{"compound": "MoCl₅* + H* → MoCl₄* + HCl* on Mo/Si-terminated tetragonal MoSi₂(110)", "method": "harmonic transition-state theory on rev-vdW-DF2", "remark": "this method missed its lab check on barriers; the saddle is only one stage's, and another may be higher; DFT didn't follow the whole path", "log10 of the forward rate coefficient in s⁻¹ per surface site at 200 °C, for unit coverages of the reactants": -8.1, "log10 of the forward rate coefficient in s⁻¹ per surface site at 300 °C, for unit coverages of the reactants": -4.4, "log10 of the forward rate coefficient in s⁻¹ per surface site at 400 °C, for unit coverages of the reactants": -1.8, "log10 of the reverse rate constant in s⁻¹ at 300 °C, per site at unit coverages": 0.8}
{"compound": "reaction Si2H6* → 2 SiH3* on Rh(211) precovered with 1.7 hfac per nm²", "system": "1.78 nm² cell, hfac: hexafluoroacetylacetonate", "method": "harmonic transition-state theory on optB88-vdW//rev-vdW-DF2", "remark": "the same calculation in rev-vdW-DF2 missed its lab check on clean surfaces' barriers; an adsorbed state may be short-lived; only a state on top of the layer, and a chemisorbed one may have been missed; it may split as it lands; the layer has a lower arrangement that the search missed; the layer rearranges into a higher form than its reference, and a lower one may exist; the search may have missed a lower arrangement of the layer; the path may rise further; only an estimate, as no saddle converged", "log10 of the rate constant of the forward reaction in s⁻¹ at 200 °C": 8.4, "log10 of the rate constant of the forward reaction in s⁻¹ at 300 °C": 9.0, "log10 of the rate constant of the forward reaction in s⁻¹ at 400 °C": 9.5}
{"compound": "splitting of SiH₃SiH₂* into SiH₃* + SiH₂* on the mixed silicon/titanium-terminated Ti₅Si₃(0001) surface", "method": "harmonic transition-state theory on optB88-vdW//rev-vdW-DF2", "remark": "the same calculation in rev-vdW-DF2 missed its lab check on barriers; the program warned about an electronic state; an earlier saddle may be higher", "log10 of the rate constant of the forward reaction in s⁻¹ at 200 °C": 7.0, "log10 of the rate constant of the forward reaction in s⁻¹ at 300 °C": 8.0, "log10 of the rate constant of the forward reaction in s⁻¹ at 400 °C": 8.8, "log10 of the reverse rate constant in s⁻¹ at 300 °C, per site at unit coverages": 0.3}
{"compound": "surface reaction SiHCl₃(ads) → SiHCl₂(ads) + Cl(ads) on Co/Si-terminated CoSi(100) initially covered with CO at 3.4 per nm²", "system": "periodic surface cell of 1.17 square nanometres", "method": "harmonic transition-state theory on rev-vdW-DF2", "remark": "this method missed its lab check on clean surfaces' barriers; an adsorbed state may be short-lived; only an estimate, as no saddle converged", "log10 of the rate constant of the forward reaction in s⁻¹ at 200 °C": 9.3, "log10 of the rate constant of the forward reaction in s⁻¹ at 300 °C": 9.9, "log10 of the rate constant of the forward reaction in s⁻¹ at 400 °C": 10.3}
{"compound": "*CH₃N → *CH₃ + *N on NiAl(100) (Al-terminated)", "method": "harmonic transition-state theory on optB88-vdW//rev-vdW-DF2", "remark": "the same calculation in rev-vdW-DF2 missed its lab check on barriers", "log10 of the rate constant of the forward reaction in s⁻¹ at 200 °C": -3.3, "log10 of the rate constant of the forward reaction in s⁻¹ at 300 °C": -0.2, "log10 of the rate constant of the forward reaction in s⁻¹ at 400 °C": 2.0, "log10 of the reverse rate constant in s⁻¹ at 300 °C, per site at unit coverages": -10.0}
{"compound": "the reaction HCO* → CH* + O* on Si-terminated Mo3Si(110) precovered with 11.1 C per nm²", "system": "1.35 nm² cell", "method": "harmonic transition-state theory on r2SCAN+rVV10//rev-vdW-DF2", "remark": "the same calculation in rev-vdW-DF2 missed its lab check on clean surfaces' barriers; the surface itself rearranges; the layer rearranges into a lower form than its reference; the layer has a lower arrangement that the search missed; counts from the reactant's rearranged layer; may include a further rebuilding of the surface", "log10 of the rate constant of the forward reaction in s⁻¹ at 200 °C": 2.5, "log10 of the rate constant of the forward reaction in s⁻¹ at 300 °C": 4.4, "log10 of the rate constant of the forward reaction in s⁻¹ at 400 °C": 5.8}
{"compound": "dissociation of adsorbed cyclo[CH₂CH₂CH₂CH₂CH₂] into adsorbed cyclo[CH₂CH₂CH₂CH₂CH] and adsorbed H on the Si/Ti-terminated C54-TiSi₂(131) slab (axis convention a < b < c)", "method": "harmonic transition-state theory on rev-vdW-DF2", "remark": "this method missed its lab check on barriers", "log10 of the rate constant of the forward reaction in s⁻¹ at 200 °C": 6.0, "log10 of the rate constant of the forward reaction in s⁻¹ at 300 °C": 7.1, "log10 of the rate constant of the forward reaction in s⁻¹ at 400 °C": 7.8, "log10 of the reverse rate constant in s⁻¹ at 300 °C, per site at unit coverages": 8.4, "log10 of the reaction probability per gas-surface collision at 300 °C": -3.2}
{"compound": "reaction Cu(dmap)2* → Cu(CH₃N(CH₃)CH₂CH(CH₂)O)(dmap)* + H* on Al-terminated θ-CuAl₂(001) precovered with 3.8 CH₃ per nm²", "system": "1.83 nm² cell, dmap: 1-dimethylamino-2-propoxide", "method": "harmonic transition-state theory on optB88-vdW//rev-vdW-DF2", "remark": "the same calculation in rev-vdW-DF2 missed its lab check on clean surfaces' barriers; the surface itself rearranges; the layer rearranges into a higher form than its reference, and a lower one may exist; a pose with a barely broken bond is lower; an adsorbed state may be short-lived; the search may have missed a lower arrangement of the layer; may be too fast, as any rise to the separated fragments isn't counted", "log10 of the rate constant of the forward reaction in s⁻¹ at 200 °C": -1.7, "log10 of the rate constant of the forward reaction in s⁻¹ at 300 °C": 0.8, "log10 of the rate constant of the forward reaction in s⁻¹ at 400 °C": 2.6}
{"compound": "reaction Mo(PhEt)2* → Mo(PhEt)* + PhEt* on Mo(110) precovered with 9.1 O per nm²", "system": "1.75 nm² cell, PhEt: ethylbenzene", "method": "harmonic transition-state theory on r2SCAN+rVV10//rev-vdW-DF2", "remark": "the same calculation in rev-vdW-DF2 missed its lab check on clean surfaces' barriers; includes a transfer of charge that depends on the cell, and is probably overstated; the path may rise further; only an estimate, as no saddle converged; may be too fast, as any rise to the separated fragments isn't counted", "log10 of the rate constant of the forward reaction in s⁻¹ at 200 °C": 5.6, "log10 of the rate constant of the forward reaction in s⁻¹ at 300 °C": 6.8, "log10 of the rate constant of the forward reaction in s⁻¹ at 400 °C": 7.7}
{"compound": "splitting of Hf(HI)NI₂* into HfNI₂* + HI* on the mixed hafnium/nitrogen-terminated HfN(100) surface", "method": "harmonic transition-state theory on rev-vdW-DF2", "remark": "this method missed its lab check on barriers; freeing the products takes more than this barrier; a reactant or product has no intact minimum", "log10 of the rate constant of the forward reaction in s⁻¹ at 200 °C": 10.6, "log10 of the rate constant of the forward reaction in s⁻¹ at 300 °C": 11.0, "log10 of the rate constant of the forward reaction in s⁻¹ at 400 °C": 11.2}
{"compound": "surface step WO₂Cl₂* + H* → WO₂Cl* + HCl* on the Si-terminated (112) surface of tetragonal WSi₂ with 7.2 pre-adsorbed H per nm²", "system": "periodic surface cell of 1.24 square nanometres", "method": "harmonic transition-state theory on rev-vdW-DF2", "remark": "this method missed its lab check on clean surfaces' barriers; the layer rearranges into a higher form than its reference, and a lower one may exist; may be too fast, as any rise to the separated fragments isn't counted", "log10 of the forward rate coefficient in s⁻¹ per surface site at 200 °C, for unit coverages of the reactants": -3.7, "log10 of the forward rate coefficient in s⁻¹ per surface site at 300 °C, for unit coverages of the reactants": -0.7, "log10 of the forward rate coefficient in s⁻¹ per surface site at 400 °C, for unit coverages of the reactants": 1.5}
{"compound": "the reaction Ta(CH3)NCl2* + H* → TaNCl2* + CH4* on N-terminated ε-TaN(10-11)", "method": "harmonic transition-state theory on RPBE//rev-vdW-DF2", "log10 of the forward rate coefficient in s⁻¹ per surface site at 200 °C, for unit coverages of the reactants": -5.7, "log10 of the forward rate coefficient in s⁻¹ per surface site at 300 °C, for unit coverages of the reactants": -2.4, "log10 of the forward rate coefficient in s⁻¹ per surface site at 400 °C, for unit coverages of the reactants": -0.2, "log10 of the reverse rate constant in s⁻¹ at 300 °C, per site at unit coverages": -1.1}
{"compound": "reaction Ru(acac)3* → Ru(CH3C(O)CHC(CH2)O)(acac)2* + H* on Al/Ru-terminated RuAl(110)", "system": "acac: acetylacetonate", "method": "harmonic transition-state theory on r2SCAN+rVV10//rev-vdW-DF2", "remark": "the same calculation in rev-vdW-DF2 missed its lab check on barriers; the barrier may be far too high, as the path may not begin at the reactant's lowest pose; the slab's lower magnetic state isn't used", "log10 of the rate constant of the forward reaction in s⁻¹ at 200 °C": 10.8, "log10 of the rate constant of the forward reaction in s⁻¹ at 300 °C": 11.0, "log10 of the rate constant of the forward reaction in s⁻¹ at 400 °C": 11.2, "log10 of the reverse rate constant in s⁻¹ at 300 °C, per site at unit coverages": 4.8, "log10 of the reaction probability per gas-surface collision at 300 °C": 0.0}
{"compound": "CCHC* → CHC* + C* on O/Ir(211) (O precoverage = 5.5 nm⁻²)", "system": "periodic surface cell of 1.09 square nanometres", "method": "harmonic transition-state theory on optB88-vdW//rev-vdW-DF2", "remark": "the same calculation in rev-vdW-DF2 missed its lab check on clean surfaces' barriers", "log10 of the rate constant of the forward reaction in s⁻¹ at 200 °C": -0.5, "log10 of the rate constant of the forward reaction in s⁻¹ at 300 °C": 1.9, "log10 of the rate constant of the forward reaction in s⁻¹ at 400 °C": 3.5, "log10 of the reverse rate constant in s⁻¹ at 300 °C, per site at unit coverages": -2.4}
{"compound": "H loss from Si₂H₆* to give SiH₃SiH₂* and H* on the Si-terminated (111) facet of NiSi₂ already carrying 15.6 Si adatoms per nm²", "system": "periodic surface cell of 1.15 square nanometres", "method": "harmonic transition-state theory on optB88-vdW//rev-vdW-DF2", "remark": "the same calculation in rev-vdW-DF2 missed its lab check on clean surfaces' barriers", "log10 of the rate constant of the forward reaction in s⁻¹ at 200 °C": 4.6, "log10 of the rate constant of the forward reaction in s⁻¹ at 300 °C": 5.9, "log10 of the rate constant of the forward reaction in s⁻¹ at 400 °C": 6.9, "log10 of the reaction probability per gas-surface collision at 300 °C": -5.9}
{"compound": "ZrI₄* + H* → ZrI₃* + HI* on Al-terminated D0₂₃-ZrAl₃(110)", "method": "harmonic transition-state theory on optB88-vdW//rev-vdW-DF2", "remark": "the same calculation in rev-vdW-DF2 missed its lab check on barriers; the saddle is only one stage's, and another may be higher; DFT didn't follow the whole path", "log10 of the forward rate coefficient in s⁻¹ per surface site at 200 °C, for unit coverages of the reactants": -9.9, "log10 of the forward rate coefficient in s⁻¹ per surface site at 300 °C, for unit coverages of the reactants": -5.8, "log10 of the forward rate coefficient in s⁻¹ per surface site at 400 °C, for unit coverages of the reactants": -2.9, "log10 of the reverse rate constant in s⁻¹ at 300 °C, per site at unit coverages": 9.8}
{"compound": "reaction Ru(Me-amd)2(CO)2* → Ru(Me-amd)(CO)2* + Me-amd* on Ru(0001) precovered with 3.8 NH per nm²", "system": "1.59 nm² cell, Me-amd: N,N'-dimethylacetamidinate", "method": "harmonic transition-state theory on rev-vdW-DF2", "remark": "this method missed its lab check on clean surfaces' barriers; the barrier may be far too high, as the path may not begin at the reactant's lowest pose; DFT didn't follow the whole path; may be too fast, as any rise to the separated fragments isn't counted", "log10 of the rate constant of the forward reaction in s⁻¹ at 200 °C": 8.2, "log10 of the rate constant of the forward reaction in s⁻¹ at 300 °C": 9.3, "log10 of the rate constant of the forward reaction in s⁻¹ at 400 °C": 10.0, "common logarithm of the reaction probability per surface collision from the gas phase at 300 °C, layer blocking not included": 0.0}
{"compound": "*CH₃C(CH₂)(CH₃)NH₂ → *CH₃C(CH)(CH₃)NH₂ + *H over W(110)", "method": "harmonic transition-state theory on RPBE//rev-vdW-DF2", "log10 of the rate constant of the forward reaction in s⁻¹ at 200 °C": 8.0, "log10 of the rate constant of the forward reaction in s⁻¹ at 300 °C": 8.9, "log10 of the rate constant of the forward reaction in s⁻¹ at 400 °C": 9.6, "log10 of the reverse rate constant in s⁻¹ at 300 °C, per site at unit coverages": 2.4}
{"compound": "reaction [CH3][N]1[SiH]2[N]([CH3])[C]12[CH3]* → cyclo[C(CH3)N(CH3)SiHN(CH3)]* on Ni/Si-terminated NiSi(010) (axes b < a < c)", "method": "harmonic transition-state theory on rev-vdW-DF2", "remark": "this method missed its lab check on barriers; a pose with a barely broken bond is lower; it probably has a faster way to split; an earlier saddle may be higher; further bonds break past the saddle", "log10 of the rate constant of the forward reaction in s⁻¹ at 200 °C": 13.0, "log10 of the rate constant of the forward reaction in s⁻¹ at 300 °C": 13.0, "log10 of the rate constant of the forward reaction in s⁻¹ at 400 °C": 12.9}
{"compound": "the reaction AlH(dmap)* → Al(dmap)* + H* on Al-terminated Ni2Al3(10-11)", "system": "dmap: 1-dimethylamino-2-propoxide", "method": "harmonic transition-state theory on r2SCAN+rVV10//rev-vdW-DF2", "remark": "the same calculation in rev-vdW-DF2 missed its lab check on barriers", "log10 of the rate constant of the forward reaction in s⁻¹ at 200 °C": 7.7, "log10 of the rate constant of the forward reaction in s⁻¹ at 300 °C": 8.6, "log10 of the rate constant of the forward reaction in s⁻¹ at 400 °C": 9.3, "log10 of the reverse rate constant in s⁻¹ at 300 °C, per site at unit coverages": 9.1}
{"compound": "elementary step TaF₅* → TaF₄* + F* on the Si termination of TaSi₂(10-12) at 7.9 nm⁻² Cl precoverage", "system": "periodic surface cell of 1.53 square nanometres", "method": "harmonic transition-state theory on optB88-vdW//rev-vdW-DF2", "remark": "the same calculation in rev-vdW-DF2 missed its lab check on clean surfaces' barriers; the surface itself rearranges; the layer rearranges into a lower form than its reference; counts from the reactant's rearranged layer; the top may be too high, as its layer is in a higher form than the reactant's; may include a further rebuilding of the surface; may be too fast, as any rise to the separated fragments isn't counted", "log10 of the rate constant of the forward reaction in s⁻¹ at 200 °C": -7.1, "log10 of the rate constant of the forward reaction in s⁻¹ at 300 °C": -3.9, "log10 of the rate constant of the forward reaction in s⁻¹ at 400 °C": -1.7}
{"compound": "decomposition of adsorbed SiI₃N(C(CH₃)(NCH(CH₃)₂))(CH(CH₃)₂) to adsorbed SiI₂N(C(CH₃)(NCH(CH₃)₂))(CH(CH₃)₂) and an adsorbed iodine atom on the Co/Si-terminated (110) surface of CoSi₂", "method": "harmonic transition-state theory on optB88-vdW//rev-vdW-DF2", "remark": "the same calculation in rev-vdW-DF2 missed its lab check on barriers; a lower, chelated state may have been missed; further bonds break past the saddle", "log10 of the rate constant of the forward reaction in s⁻¹ at 200 °C": 9.5, "log10 of the rate constant of the forward reaction in s⁻¹ at 300 °C": 10.2, "log10 of the rate constant of the forward reaction in s⁻¹ at 400 °C": 10.7}
{"compound": "decomposition of adsorbed SiFCH₃ to adsorbed SiCH₃ and adsorbed F on silicon-terminated HfSi(210) (indexed with b < c < a)", "method": "harmonic transition-state theory on optB88-vdW//rev-vdW-DF2", "remark": "the same calculation in rev-vdW-DF2 missed its lab check on barriers", "log10 of the rate constant of the forward reaction in s⁻¹ at 200 °C": 11.4, "log10 of the rate constant of the forward reaction in s⁻¹ at 300 °C": 11.6, "log10 of the rate constant of the forward reaction in s⁻¹ at 400 °C": 11.8, "log10 of the reverse rate constant in s⁻¹ at 300 °C, per site at unit coverages": 11.6}